Calculated properties

cubic SiC (3C, F-43m) with 6.25% of the silicon atoms replaced by tellurium (3.0×10²¹ cm⁻³), periodic array of neutral dopants, at the undoped r2SCAN lattice, no spin-orbit coupling
functional: TASK on r²SCAN geometries
remark: not checked against measurements
shift of the valence band edge on doping (aligned at the host's cores): -0.215 eV
spectral weight kept by the valence band edge: 97 %
share of the valence band edge on Te: 1.7 %
shift of the conduction band edge on doping (aligned at the host's cores): -0.457 eV
spectral weight kept by the conduction band edge: 97 %
share of the conduction band edge on Te: 18 %